{"formula": "CoFe3Ni2", "sg": "C2/m, monoclinic", "xc": "PBEsol", "softest optical mode frequency at q = 0 (negative if unstable) [cm^-1]": 161.3}
{"formula": "WRh2Al", "sg": "P4/mmm", "xc": "HSE06", "softest optical mode frequency at q = 0 (negative if unstable) [cm^-1]": 139.7}
{"formula": "C5Cl8F4N2O", "sg": "C2/c, monoclinic", "xc": "r²SCAN+rVV10", "softest optical mode frequency at q = 0 (negative if unstable) [cm^-1]": -32.85}
{"formula": "Pd2Yb", "sg": "Fd-3m, cubic", "xc": "PET-OMat-S (machine-learned potential)", "softest optical mode frequency at q = 0 (negative if unstable) [cm^-1]": -33.71}
{"formula": "B3Fe2Ir", "sg": "R32, rhombohedral", "xc": "PET-OMat-S (machine-learned potential)", "softest optical mode frequency at q = 0 (negative if unstable) [cm^-1]": 229.2}
{"formula": "AlMgNi2", "sg": "P63/mmc, hexagonal", "xc": "PBEsol", "softest optical mode frequency at q = 0 (negative if unstable) [cm^-1]": 108.7}
{"formula": "TiNiCu2", "sg": "F-43m", "xc": "MACE-MPA-0 (machine-learned potential)", "softest optical mode frequency at q = 0 (negative if unstable) [cm^-1]": 133.7}
{"formula": "AuBa6Cd", "sg": "I4/mmm, tetragonal", "xc": "PET-MAD-S 1.6 (machine-learned potential)", "softest optical mode frequency at q = 0 (negative if unstable) [cm^-1]": 32.21}
{"formula": "AuCoNi2Pd4", "sg": "P4mm, tetragonal", "xc": "MACE-MPA-0 (machine-learned potential)", "softest optical mode frequency at q = 0 (negative if unstable) [cm^-1]": 55.58}
{"formula": "HfP4Ta6", "sg": "P-6m2, hexagonal", "xc": "HSE06", "softest optical mode frequency at q = 0 (negative if unstable) [cm^-1]": 17.18}
{"formula": "PbHg5Se6", "sg": "C2/m", "xc": "MACE-MPA-0 (machine-learned potential)", "softest optical mode frequency at q = 0 (negative if unstable) [cm^-1]": -33.84}
{"formula": "HfN8Si5", "sg": "F-43m, cubic", "xc": "PBEsol", "softest optical mode frequency at q = 0 (negative if unstable) [cm^-1]": 194.8, "ε∞ (isotropic average)": 6.198, "n∞ (orientational average)": 2.490, "optical birefringence (extraordinary minus ordinary)": 0.000}
{"formula": "ScWN3", "sg": "R3c", "xc": "vdW-DF3-opt1", "softest optical mode frequency at q = 0 (negative if unstable) [cm^-1]": 164.8}
{"formula": "Ag2Cu2Ni3", "sg": "I4mm, tetragonal", "xc": "EAM (force field)", "softest optical mode frequency at q = 0 (negative if unstable) [cm^-1]": 57.28}
{"formula": "Cd2Zn5S7", "sg": "R3m", "xc": "MACE-MPA-0 (machine-learned potential)", "softest optical mode frequency at q = 0 (negative if unstable) [cm^-1]": 27.61}
{"formula": "copper indium telluride", "sg": "Pm, monoclinic", "xc": "r²SCAN+D3(BJ)", "softest optical mode frequency at q = 0 (negative if unstable) [cm^-1]": 16.98}
{"formula": "AsLiNP", "sg": "I212121, orthorhombic", "xc": "PET-OMat-S (machine-learned potential)", "softest optical mode frequency at q = 0 (negative if unstable) [cm^-1]": -69.33}
{"formula": "C10H8ClN3", "sg": "P-1, triclinic", "xc": "rVV10", "softest optical mode frequency at q = 0 (negative if unstable) [cm^-1]": 31.75}
{"formula": "Hg4S3Te", "sg": "Pm", "xc": "PBEsol", "softest optical mode frequency at q = 0 (negative if unstable) [cm^-1]": 10.31}
{"formula": "Fe3Pb2", "sg": "R-3m, rhombohedral", "xc": "MACE-MPA-0 (machine-learned potential)", "softest optical mode frequency at q = 0 (negative if unstable) [cm^-1]": 48.22}
{"formula": "FeRh2Ga3", "sg": "P4/mmm", "xc": "HSE06", "softest optical mode frequency at q = 0 (negative if unstable) [cm^-1]": 95.67}
{"formula": "Cd2Hg2KP3", "sg": "R-3m, rhombohedral", "xc": "PET-MAD-S 1.6 (machine-learned potential)", "softest optical mode frequency at q = 0 (negative if unstable) [cm^-1]": 29.49}
{"formula": "AgMgPd2", "sg": "F-43m, cubic", "xc": "PBEsol", "softest optical mode frequency at q = 0 (negative if unstable) [cm^-1]": 120.3}
{"formula": "C6H8B2Se4", "sg": "P-1", "xc": "rVV10", "softest optical mode frequency at q = 0 (negative if unstable) [cm^-1]": 33.94}